formula; symmetry; functional; remark; result; measured
Li₂BaMgP₂O₈; P3̄; PBEsol; doubtful; reciprocal of the direction-averaged inverse hole effective mass 3.024 m0; -
cubic WO₃; -; TPSS; -; "calculated largest eigenvalue gap in the neighborhood of the Fermi level 0.708 eV; calculated energy of the lowest unoccupied state relative to the highest occupied state 0.708 eV"; WO3 (phase not stated): band gap = 2.7 eV (indirect, approximate)